1. the first transition state in the aqueous cleavage of the Si-O bond of Si(OSiH3)(OH)2-OSiH3 (a cluster model of SiO2) by OH⁻, 2 further explicit waters, etchant at 1 mol/L, associative path; at this point: Si-O forms and H transfer: ωB97M-V/SMD//B3LYP-D4 Wiberg bond index of the Si–O bond to the leaving group 0.64, partial charge on the central Si from IAO population analysis 1.89 e, leaving O atom charge (IAO) -1.03 e, Wiberg bond index of the forming Si–O bond 0.21